| Formula | Case | Method | Remark | Result |
|---|---|---|---|---|
| 4H-SiC(0001), with one OH on each top Si atom | band of the Si-O stretch of OH bonded to Si (mixed with the bend of OH bonded to Si; motion of the slab's own bonds; 9 modes per cell) at the reacting site after the step O-H* + HfCl4 → O-HfCl3* + HCl, 1.0 nm² cell | r2SCAN+rVV10 | not checked against measurements; an idealized termination; the product may have lower forms | surface-normal component of the infrared intensity per cell 100 km/mol |
| amorphous Zn2SiO4 | reaction Si-O + NH3 → Si-NH2 + H-O of one molecule with one Si-O bond, at one 1.63 Å bond picked for a low transition state, with the attacked Si bonded to 4 O, and the leaving O to 1 Si and 2 Zn at angles of 112° and 141° to the bond | transition-state theory on r2SCAN+rVV10 | not checked against measurements; a learned potential made the glass; other bonds change too; may be several orders of magnitude too high; the search is unsure in glasses with a metal; includes the molecule's move from another atom, where it may react more easily; rough, as the saddle's unstable mode wasn't resolved; the attacked bond doesn't fully break; no tunnelling or back reaction | log10(k/s⁻¹) at 25 °C, with the molecule already next to the bond -10.3 |
| nitrogen dangling bond with three Ga neighbours plus an added F atom, near the interface of SiO₂ grown on the polar faces of GaN | 1.1 Å into the GaN from interface 2, the N face, (000-1), of GaN against SiO2 | r2SCAN | one site in one model; the site was built around H, so may be tight; a lower structure may be missing; not checked against measurements | binding energy (positive if bound) relative to interstitial F 4.9 Å into the GaN, Fermi level at mid-gap of GaN 1.24 eV |
| F⁻-induced Si–N bond scission in Si(NH₂)₂(OH)-NHSiH₃ (a cluster representing silicon nitride) in water | 2 further explicit waters, etchant at 1 mol/L, associative path | ωB97M-V/SMD//B3LYP-D4 | this method missed its lab check | relative electronic energy of the pre-reactive complex (separated reactants set to zero) -54.5 kJ mol⁻¹; electronic energy ΔE of the first TS (formation of the silicon-fluorine bond) with the isolated reactants as zero -22.8 kJ mol⁻¹; Eel(INT1, adduct) − Eel(separated reactants) -50.4 kJ mol⁻¹; relative electronic energy of TS2 (H transfer, separated reactants as zero) -3.1 kJ mol⁻¹; electronic energy of the second intermediate (adduct) relative to the isolated reactants -12.1 kJ mol⁻¹; electronic energy of TS3 (Si–N bond cleavage and H transfer) relative to separated reactants -5.5 kJ mol⁻¹ |